Fe₅Ni₄Si₁₈ in I4/mmm by r2SCAN => lowest intraband plasma frequency over all polarization directions 3.87 eV, max. eigenvalue of the ωp tensor 4.33 eV, a-axis plasma energy ħω_p 4.33 eV, plasma frequency for light polarized along b 4.33 eV, c-axis plasma frequency 3.87 eV, root mean square Fermi velocity 4.46 10⁵ m/s
IrPt₃Ag₄As in Amm2 by r²SCAN+rVV10 => lowest intraband plasma frequency over all polarization directions 4.73 eV, max. eigenvalue of the ωp tensor 5.64 eV, a-axis plasma energy ħω_p 5.64 eV, plasma frequency for light polarized along b 5.12 eV, c-axis plasma frequency 4.73 eV, root mean square Fermi velocity 6.48 10⁵ m/s
CaY₄PtAu₉ in I4mm by r2SCAN => lowest intraband plasma frequency over all polarization directions 4.00 eV, max. eigenvalue of the ωp tensor 4.39 eV, a-axis plasma energy ħω_p 4.39 eV, plasma frequency for light polarized along b 4.39 eV, c-axis plasma frequency 4.00 eV, root mean square Fermi velocity 6.29 10⁵ m/s
Ti5Pt3 in P63/mcm by PBEsol => lowest intraband plasma frequency over all polarization directions 1.79 eV, max. eigenvalue of the ωp tensor 3.58 eV, a-axis plasma energy ħω_p 1.79 eV, plasma frequency for light polarized along b 1.79 eV, c-axis plasma frequency 3.58 eV, root mean square Fermi velocity 1.99 10⁵ m/s
TaC in P6₃/mmc by PBEsol => lowest intraband plasma frequency over all polarization directions 3.18 eV, max. eigenvalue of the ωp tensor 3.22 eV, a-axis plasma energy ħω_p 3.18 eV, plasma frequency for light polarized along b 3.18 eV, c-axis plasma frequency 3.22 eV, root mean square Fermi velocity 4.81 10⁵ m/s
Hf₄Al₃SiC₇ in P3m1 by r2SCAN => lowest intraband plasma frequency over all polarization directions 0.33 eV, max. eigenvalue of the ωp tensor 3.70 eV, a-axis plasma energy ħω_p 3.70 eV, plasma frequency for light polarized along b 3.70 eV, c-axis plasma frequency 0.33 eV, root mean square Fermi velocity 8.42 10⁵ m/s
LaNi2As2 in I4/mmm by r2SCAN => lowest intraband plasma frequency over all polarization directions 4.04 eV, max. eigenvalue of the ωp tensor 4.65 eV, a-axis plasma energy ħω_p 4.04 eV, plasma frequency for light polarized along b 4.04 eV, c-axis plasma frequency 4.65 eV, root mean square Fermi velocity 4.94 10⁵ m/s
MnAg₃ in Pm3̄m by r2SCAN => lowest intraband plasma frequency over all polarization directions 6.37 eV, max. eigenvalue of the ωp tensor 6.37 eV, a-axis plasma energy ħω_p 6.37 eV, plasma frequency for light polarized along b 6.37 eV, c-axis plasma frequency 6.37 eV, root mean square Fermi velocity 8.14 10⁵ m/s
SnBi₂Sb₂ in P3̄m1 by r2SCAN => lowest intraband plasma frequency over all polarization directions 2.13 eV, max. eigenvalue of the ωp tensor 2.33 eV, a-axis plasma energy ħω_p 2.33 eV, plasma frequency for light polarized along b 2.33 eV, c-axis plasma frequency 2.13 eV, root mean square Fermi velocity 6.21 10⁵ m/s
NaSc₂ZrO₂N₂ in R3̄m by r²SCAN+rVV10 => lowest intraband plasma frequency over all polarization directions 0.34 eV, max. eigenvalue of the ωp tensor 4.49 eV, a-axis plasma energy ħω_p 4.49 eV, plasma frequency for light polarized along b 4.49 eV, c-axis plasma frequency 0.34 eV, root mean square Fermi velocity 6.92 10⁵ m/s
LiTiO₂ in I4₁/amd by r2SCAN => lowest intraband plasma frequency over all polarization directions 1.75 eV, max. eigenvalue of the ωp tensor 3.09 eV, a-axis plasma energy ħω_p 3.09 eV, plasma frequency for light polarized along b 3.09 eV, c-axis plasma frequency 1.75 eV, root mean square Fermi velocity 3.08 10⁵ m/s
FeCoP₂ in Pmn2₁ by r2SCAN => lowest intraband plasma frequency over all polarization directions 2.41 eV, max. eigenvalue of the ωp tensor 3.87 eV, a-axis plasma energy ħω_p 3.87 eV, plasma frequency for light polarized along b 2.41 eV, c-axis plasma frequency 2.92 eV, root mean square Fermi velocity 4.16 10⁵ m/s